Crystal & Symmetry & System & Functional & Result \\
\hline
Mo₃Te₂Se₄ & - & nanosheet & GGA-PBEsol & mean distance to the nearest neighbour 2.558 Å; height between the outermost atoms 3.752 Å; lattice constant a 5.772 Å; mean distance from Te to its 3 nearest neighbours 2.697 Å; mean distance from Se to its 3 nearest neighbours 2.519 Å \\
NbW₃S₄Se₄ & Cm & nanosheet, layer count 2 & r²SCAN+D3(BJ) & mean distance to the nearest neighbour 2.451 Å; height between the outermost atoms 9.739 Å; mean spacing of the layers 6.305 Å \\
Ti3CuAl2 & P2/m & (001) surface, 13.6 Å film & GGA-PBE & mean distance to the nearest neighbour 2.683 Å; distance between the film's outermost nuclei 11.47 Å; shortest distance between two atoms 2.628 Å \\
demicheleite-(I) (BiSI) & Pnma & (010) surface, 6.3 Å film & r²SCAN & mean distance to the nearest neighbour 2.703 Å; distance between the film's outermost nuclei 4.263 Å; shortest distance between two atoms 2.395 Å \\
CrZn₂Te₃(010) slab & Imm2 & 6.6 Å thin film & GGA-PBE & mean distance to the nearest neighbour 2.633 Å; distance between the film's outermost nuclei 4.815 Å; shortest distance between two atoms 2.605 Å \\
Ge₂BiSb₃Te₈ & Pm & nanosheet, 1 monolayer & rev-vdW-DF2 & mean distance to the nearest neighbour 2.974 Å; height between the outermost atoms 11.24 Å; lattice constant a 4.255 Å; lattice constant b 7.369 Å \\
AlGa₂N₃(101̄0) slab & P3̄m1 & 5.2 Å thin film & GGA-PBE & mean distance to the nearest neighbour 1.890 Å; distance between the film's outermost nuclei 3.925 Å; shortest distance between two atoms 1.851 Å \\
CsGeBr₂Cl(010) slab & Cm & 8.0 Å thin film & r²SCAN & mean distance to the nearest neighbour 2.669 Å; distance between the film's outermost nuclei 7.280 Å; shortest distance between two atoms 2.336 Å \\
γ-YDS(010) slab & - & 16.2 Å thin film & r²SCAN & mean distance to the nearest neighbour 1.735 Å; distance between the film's outermost nuclei 15.25 Å; shortest distance between two atoms 1.612 Å \\
WMoSSe₃ & Pmn2₁ & nanosheet, layer count 2 & PBE+D3(BJ) & mean distance to the nearest neighbour 2.469 Å; height between the outermost atoms 9.736 Å; mean spacing of the layers 6.330 Å \\
fluorite-type Al2Cu & Fm-3m & (111) surface, 9.9 Å film & r²SCAN & mean distance to the nearest neighbour 2.455 Å; distance between the film's outermost nuclei 7.898 Å; shortest distance between two atoms 2.426 Å \\
PdNiZn2 & Pmmm & (110) surface, 6.5 Å film & GGA-PBE & mean distance to the nearest neighbour 2.520 Å; distance between the film's outermost nuclei 4.439 Å; shortest distance between two atoms 2.417 Å \\
indium(II) telluride(010) slab & C2/m & 8.8 Å thin film & GGA-PBEsol & mean distance to the nearest neighbour 2.837 Å; distance between the film's outermost nuclei 9.838 Å; shortest distance between two atoms 2.814 Å \\
Pb₃SeTe₂(101̄0) slab & P3̄m1 & 11.8 Å thin film & GGA-PBE & mean distance to the nearest neighbour 3.043 Å; distance between the film's outermost nuclei 10.73 Å; shortest distance between two atoms 2.898 Å \\
RuNiAl₄(112̄0) slab & R3̄m & 8.1 Å thin film & GGA-PBEsol & mean distance to the nearest neighbour 2.416 Å; distance between the film's outermost nuclei 6.188 Å; shortest distance between two atoms 2.365 Å \\
GaAl₄P₅(112̄0) slab & R3m & 7.8 Å thin film & GGA-PBE & mean distance to the nearest neighbour 2.348 Å; distance between the film's outermost nuclei 6.266 Å; shortest distance between two atoms 2.335 Å \\